{"compound": "TiBiSb", "space_group": "Ima2, no. 46", "method": "r2SCAN meta-GGA", "bare intraband plasma frequency ħω_p [eV]": 1.81, "smallest eigenvalue of the unscreened plasma frequency tensor [eV]": 1.64, "position of the lowest plasmon resonance [eV]": 17.02, "percentage of solar radiation absorbed by an opaque slab [%]": 42, "visible light transmittance of a 10 nm film [%]": 14, "hyperbolic bandwidth [eV]": 0.00}
{"compound": "NiPdGa2", "space_group": "P21, no. 4", "method": "r2SCAN meta-GGA", "bare intraband plasma frequency ħω_p [eV]": 3.85, "smallest eigenvalue of the unscreened plasma frequency tensor [eV]": 3.67, "position of the lowest plasmon resonance [eV]": 17.29, "localised surface plasmon Q factor (−ε1/ε2) for 633 nm light": 0.01, "percentage of solar radiation absorbed by an opaque slab [%]": 43, "visible light transmittance of a 10 nm film [%]": 20}
{"compound": "MnAu6Ge", "space_group": "I4/mmm, no. 139", "method": "r2SCAN meta-GGA", "bare intraband plasma frequency ħω_p [eV]": 5.87, "smallest eigenvalue of the unscreened plasma frequency tensor [eV]": 5.06, "localised surface plasmon Q factor (−ε1/ε2) for 633 nm light": 0.55, "percentage of solar radiation absorbed by an opaque slab [%]": 33, "visible light transmittance of a 10 nm film [%]": 28, "hyperbolic bandwidth [eV]": 0.00}
{"compound": "La4In2C", "space_group": "I41/amd, no. 141", "method": "r2SCAN meta-GGA", "bare intraband plasma frequency ħω_p [eV]": 2.36, "smallest eigenvalue of the unscreened plasma frequency tensor [eV]": 1.68, "position of the lowest plasmon resonance [eV]": 11.18, "localised surface plasmon Q factor (−ε1/ε2) for 633 nm light": 0.15, "percentage of solar radiation absorbed by an opaque slab [%]": 44, "visible light transmittance of a 10 nm film [%]": 25}
{"compound": "ZrMoFe4", "space_group": "F-43m, no. 216", "method": "r2SCAN meta-GGA", "bare intraband plasma frequency ħω_p [eV]": 3.05, "position of the lowest plasmon resonance [eV]": 9.19, "localised surface plasmon Q factor (−ε1/ε2) for 633 nm light": 0.05, "percentage of solar radiation absorbed by an opaque slab [%]": 38, "visible light transmittance of a 10 nm film [%]": 15, "mean ε2 over 800–2500 nm (interband only, no Drude term)": 50}
{"compound": "Ca2Ag3GaGe4", "space_group": "P-4m2, no. 115", "method": "r2SCAN meta-GGA", "bare intraband plasma frequency ħω_p [eV]": 4.61, "smallest eigenvalue of the unscreened plasma frequency tensor [eV]": 1.74, "position of the lowest plasmon resonance [eV]": 13.58, "percentage of solar radiation absorbed by an opaque slab [%]": 42, "visible light transmittance of a 10 nm film [%]": 25, "hyperbolic bandwidth [eV]": 0.05}
{"compound": "Mg2NiCu", "space_group": "P4/mmm, no. 123", "method": "r2SCAN meta-GGA", "bare intraband plasma frequency ħω_p [eV]": 6.24, "smallest eigenvalue of the unscreened plasma frequency tensor [eV]": 6.17, "position of the lowest plasmon resonance [eV]": 13.88, "localised surface plasmon Q factor (−ε1/ε2) for 633 nm light": 0.51, "percentage of solar radiation absorbed by an opaque slab [%]": 26, "visible light transmittance of a 10 nm film [%]": 26}
{"compound": "Mg2Ir2B", "space_group": "Cmmm, no. 65", "method": "r2SCAN meta-GGA", "bare intraband plasma frequency ħω_p [eV]": 4.75, "smallest eigenvalue of the unscreened plasma frequency tensor [eV]": 3.65, "position of the lowest plasmon resonance [eV]": 1.61, "width Δ(ħω) of the transparency band above the plasmon [eV]": 0.00, "percentage of solar radiation absorbed by an opaque slab [%]": 49, "visible light transmittance of a 10 nm film [%]": 34}
{"compound": "Zr4InC3", "space_group": "P63/mmc, no. 194", "method": "r2SCAN meta-GGA", "bare intraband plasma frequency ħω_p [eV]": 3.09, "smallest eigenvalue of the unscreened plasma frequency tensor [eV]": 1.64, "position of the lowest plasmon resonance [eV]": 15.85, "percentage of solar radiation absorbed by an opaque slab [%]": 49, "visible light transmittance of a 10 nm film [%]": 26, "hyperbolic bandwidth [eV]": 0.00}
{"compound": "V2Ru3Ir3", "space_group": "P-6m2", "method": "r2SCAN meta-GGA", "bare intraband plasma frequency ħω_p [eV]": 4.01, "smallest eigenvalue of the unscreened plasma frequency tensor [eV]": 3.71, "position of the lowest plasmon resonance [eV]": 9.73, "percentage of solar radiation absorbed by an opaque slab [%]": 33, "visible light transmittance of a 10 nm film [%]": 7, "hyperbolic bandwidth [eV]": 0.00}
{"compound": "Mg2HfRh4Sn", "space_group": "P4/mmm, no. 123", "method": "r2SCAN meta-GGA", "bare intraband plasma frequency ħω_p [eV]": 3.51, "smallest eigenvalue of the unscreened plasma frequency tensor [eV]": 3.37, "position of the lowest plasmon resonance [eV]": 15.86, "percentage of solar radiation absorbed by an opaque slab [%]": 47, "visible light transmittance of a 10 nm film [%]": 23, "hyperbolic bandwidth [eV]": 0.00}
{"compound": "CrNiRuAl", "space_group": "F-43m, no. 216", "method": "r2SCAN meta-GGA", "bare intraband plasma frequency ħω_p [eV]": 2.10, "position of the lowest plasmon resonance [eV]": 17.74, "percentage of solar radiation absorbed by an opaque slab [%]": 44, "visible light transmittance of a 10 nm film [%]": 19, "mean ε2 over 800–2500 nm (interband only, no Drude term)": 35}
{"compound": "CaMgAgIn", "space_group": "F-43m", "method": "r2SCAN meta-GGA", "bare intraband plasma frequency ħω_p [eV]": 5.65, "position of the lowest plasmon resonance [eV]": 10.87, "localised surface plasmon Q factor (−ε1/ε2) for 633 nm light": 0.82, "percentage of solar radiation absorbed by an opaque slab [%]": 29, "visible light transmittance of a 10 nm film [%]": 32, "mean ε2 over 800–2500 nm (interband only, no Drude term)": 36}
{"compound": "BaZr4S8", "space_group": "R-3m, no. 166", "method": "r²SCAN+rVV10", "bare intraband plasma frequency ħω_p [eV]": 2.68, "smallest eigenvalue of the unscreened plasma frequency tensor [eV]": 0.70, "position of the lowest plasmon resonance [eV]": 1.34, "width Δ(ħω) of the transparency band above the plasmon [eV]": 0.90, "percentage of solar radiation absorbed by an opaque slab [%]": 69, "visible light transmittance of a 10 nm film [%]": 76}
{"compound": "La5Te5S", "space_group": "C2/m, no. 12", "method": "r²SCAN+rVV10", "bare intraband plasma frequency ħω_p [eV]": 3.09, "smallest eigenvalue of the unscreened plasma frequency tensor [eV]": 2.60, "position of the lowest plasmon resonance [eV]": 1.33, "width Δ(ħω) of the transparency band above the plasmon [eV]": 0.08, "percentage of solar radiation absorbed by an opaque slab [%]": 67, "visible light transmittance of a 10 nm film [%]": 68}
{"compound": "LaCu2Al4Si", "space_group": "Pmm2, no. 25", "method": "r2SCAN meta-GGA", "bare intraband plasma frequency ħω_p [eV]": 4.15, "smallest eigenvalue of the unscreened plasma frequency tensor [eV]": 2.04, "position of the lowest plasmon resonance [eV]": 14.62, "percentage of solar radiation absorbed by an opaque slab [%]": 39, "visible light transmittance of a 10 nm film [%]": 17, "hyperbolic bandwidth [eV]": 0.00}
{"compound": "LaNi2Ga2", "space_group": "Fddd", "method": "r2SCAN meta-GGA", "bare intraband plasma frequency ħω_p [eV]": 3.38, "smallest eigenvalue of the unscreened plasma frequency tensor [eV]": 2.90, "position of the lowest plasmon resonance [eV]": 13.65, "localised surface plasmon Q factor (−ε1/ε2) for 633 nm light": 0.20, "percentage of solar radiation absorbed by an opaque slab [%]": 42, "visible light transmittance of a 10 nm film [%]": 34}
{"compound": "Sc3RhC4", "space_group": "Immm, no. 71", "method": "r2SCAN meta-GGA", "bare intraband plasma frequency ħω_p [eV]": 3.52, "smallest eigenvalue of the unscreened plasma frequency tensor [eV]": 1.47, "position of the lowest plasmon resonance [eV]": 12.76, "percentage of solar radiation absorbed by an opaque slab [%]": 55, "visible light transmittance of a 10 nm film [%]": 28, "hyperbolic bandwidth [eV]": 0.51}
{"compound": "Nb2NiSi2", "space_group": "C2/m, no. 12", "method": "r2SCAN meta-GGA", "bare intraband plasma frequency ħω_p [eV]": 2.17, "smallest eigenvalue of the unscreened plasma frequency tensor [eV]": 2.08, "position of the lowest plasmon resonance [eV]": 20.31, "percentage of solar radiation absorbed by an opaque slab [%]": 45, "visible light transmittance of a 10 nm film [%]": 21, "hyperbolic bandwidth [eV]": 0.00}
{"compound": "MoRh4Pt4", "space_group": "I4/mmm, no. 139", "method": "r2SCAN meta-GGA", "bare intraband plasma frequency ħω_p [eV]": 5.57, "smallest eigenvalue of the unscreened plasma frequency tensor [eV]": 5.47, "localised surface plasmon Q factor (−ε1/ε2) for 633 nm light": 0.63, "percentage of solar radiation absorbed by an opaque slab [%]": 23, "visible light transmittance of a 10 nm film [%]": 9, "hyperbolic bandwidth [eV]": 0.00}
{"compound": "Ca3Sn4", "space_group": "Immm, no. 71", "method": "r2SCAN meta-GGA", "bare intraband plasma frequency ħω_p [eV]": 3.53, "smallest eigenvalue of the unscreened plasma frequency tensor [eV]": 3.08, "position of the lowest plasmon resonance [eV]": 12.12, "percentage of solar radiation absorbed by an opaque slab [%]": 53, "visible light transmittance of a 10 nm film [%]": 27, "hyperbolic bandwidth [eV]": 0.00}
{"compound": "Ru5Ir3", "space_group": "Cmmm, no. 65", "method": "r2SCAN meta-GGA", "bare intraband plasma frequency ħω_p [eV]": 9.47, "localised surface plasmon Q factor (−ε1/ε2) for 633 nm light": 0.51, "percentage of solar radiation absorbed by an opaque slab [%]": 21, "visible light transmittance of a 10 nm film [%]": 8, "hyperbolic bandwidth [eV]": 0.00, "mean ε2 over 800–2500 nm (interband only, no Drude term)": 49}
{"compound": "LaNiAuGe2", "space_group": "I-4m2, no. 119", "method": "r2SCAN meta-GGA", "bare intraband plasma frequency ħω_p [eV]": 4.89, "smallest eigenvalue of the unscreened plasma frequency tensor [eV]": 4.29, "position of the lowest plasmon resonance [eV]": 13.89, "percentage of solar radiation absorbed by an opaque slab [%]": 47, "visible light transmittance of a 10 nm film [%]": 27, "hyperbolic bandwidth [eV]": 0.00}
{"compound": "Y2MgCu2", "space_group": "Immm, no. 71", "method": "r2SCAN meta-GGA", "bare intraband plasma frequency ħω_p [eV]": 4.41, "smallest eigenvalue of the unscreened plasma frequency tensor [eV]": 3.14, "position of the lowest plasmon resonance [eV]": 12.18, "localised surface plasmon Q factor (−ε1/ε2) for 633 nm light": 0.76, "percentage of solar radiation absorbed by an opaque slab [%]": 35, "visible light transmittance of a 10 nm film [%]": 37}